Simulation summary

Task: estimate the DFT (PBEsol) result for tetragonal Zr4TiZn5 (1 1 0) [P4/mmm] (6.9-Å-thick slab).
Answer: vacuum work function 4.17 eV